Computed values

## Ba2SiSSe3 (P21/m)
r²SCAN results
remark: doubtful
directional harmonic mean hole mass ⟨1/m_h*⟩⁻¹: 0.546 m_e

## HgMgSe2 (Pmmn)
r2SCAN+rVV10 results
average volume per atom: 27.0 A^3/atom

## CsPdBr3 (P63/mmc)
MACE-MPA-0 (machine-learned potential) results
incompressibility: 13 GPa

## Y2H2BrI3 (P-6m2), P3m1 order with 15% unlike pairs
HSE06+D3 results
E − E(P3m1 order, 20% unlike pairs): 0.610 meV atom⁻¹

## BaWPO6 (P312)
SCAN results
remark: doubtful: it includes the strain energy of another functional's geometry
ΔH_f: -2.47 eV atom⁻¹

## MnFe9CoPt (I4/mmm), I4/mmm order with 0% unlike pairs
r²SCAN results
average volume per atom: 12.2 A^3/atom

## WHf2S4Se2 (P3m1)
r2SCAN+D3(BJ) results
average volume per atom: 22.1 A^3/atom

## MnCo2Pb (Fm-3m), uniaxial strain ∥ [001]: +1.5%, transverse dimensions constant
r²SCAN results
electronic density of states near the Fermi level (within about 0.2 eV): 0.710 states/eV per atom
average electron speed at the Fermi level: 3.737 10⁵ m/s
spin polarization ratio near the Fermi energy: -31.86 %
largest on-site spin moment: 3.618 μB
strain energy: 2.013 meV atom⁻¹
uniaxial tensile stress (negative in compression): 2.784 GPa

## Rh4NiPtZn6 (I4/mmm)
r²SCAN results
electronic density of states near the Fermi level (within about 0.4 eV): 0.521 states/eV per atom

## 4H-ZnS (P63mc), +0.5% biaxial strain in the (11-20) plane
HSE06 results
remark: doubtful: the reference from which the result counts may be unsound
strain energy: -0.262 meV atom⁻¹

## HfMnRhFe (F-43m)
PBEsol results
remark: without LO-TO splitting
highest optical phonon frequency at Γ: 205 cm-1

## FePt3B4 (Pmm2)
PBEsol results
ρ: 14.38 g cm⁻³
avg. NN distance r_NN: 2.019 Å
a-axis lattice constant: 3.192 Å
lattice parameter b: 3.279 Å
c lattice constant: 7.547 Å
Pt-site bond length averaged over the 7 nearest neighbours: 2.347 Å